| formula | space group | system | functional | result |
|---|---|---|---|---|
| rhombohedral Ba8La15SbO32 | R-3m | - | DFT-HSE06 | density 5.57 g/cm³; energy above competing phases 43 meV/atom |
| monoclinic Pd13Al2 | C2/m | - | DFT-PBEsol | net magnetic moment 0.00 μB per atom |
| Na2ZnSnS4 | Pc | - | DFT-r2SCAN | net magnetic moment 0.00 μB per atom |
| CaSnSe2 | P4/mmm | - | DFT-r2SCAN | formation energy -1.37 eV per atom |
| trigonal BaSn2 | P-3m1 | (11-22) facet | r²SCAN+rVV10 | surface energy 0.63 J/m² |
| trigonal Y2N | P-3m1 | treated as non-magnetic | rev-vdW-DF2 | formation energy -1.18 eV per atom |
| orthorhombic CaNi10P6 | Pnma | - | DFT-r2SCAN | net magnetic moment 0.00 μB per atom |
| tetragonal Ca2AlO3I | P4/nmm | - | DFT-r2SCAN | formation energy -2.95 eV per atom |